Compound  Symmetry  Case  Method  Remark  Result
clean germanium (100) surface with p(2×2) dimer buckling  -  band of the antisymmetric deformation of CH3 bonded to Si (mixed with the umbrella of CH3 bonded to N; 6 modes per cell) at the reacting site after the step SiMe3(NMe2) → SiMe3* + NMe2*, supercell cross-section 1.3 nm²  rev-vdW-DF2  the product may have lower forms  harmonic vibrational frequency (intensity-weighted average) 1397 cm⁻¹
amorphous In2O3  -  O atom (neighbours In at 2.00 Å (which has 5 O), In at 2.08 Å (6 O), In at 2.11 Å (5 O)), defect-free, quenched sample 7, 1 eV broadening, energy scale calibrated to ZnO's measured peak  r2SCAN with half a core hole  not checked against measurements; a learned potential made the glass  peak absorption cross section at the oxygen K edge (1st peak out of 3) 0.80 Mb; O K-edge XAS peak cross-section (peak 2 of 3) 1.09 Mb; O K-edge XANES peak cross-section (peak 3 of 3) 0.78 Mb
amorphous InZnO_x (In/Zn = 1/1)  -  In atom (neighbours O at 2.15, 2.19, 2.20, 2.24 and 2.28 Å; H at 1.91 Å; nearest metal Zn at 3.14 Å; 1.91 Å from the defect) at an O vacancy holding two H (charge +2; as one H on metal and a hydroxyl; the missing O was bonded to 3 In; nearest metals In at 1.9 Å, In at 2.3 Å, In at 2.7 Å, Zn at 3.3 Å and Zn at 3.4 Å)  r2SCAN ΔSCF  not checked against measurements; a learned potential made the glass; includes a lasting rearrangement of the glass; without the cell's charged background, about 0.2 eV higher per unit of positive charge  In 3d core-level shift (CLS) from the mean In binding energy in the pristine film 0.13 eV
ordered Ga0.75Al0.25P  P-43m  Rh-for-Ga substitution, atomically ordered alloy  hybrid DFT (HSE06)  a charge may not be stable  maximum stable charge state 2 e; minimum stable charge state -2 e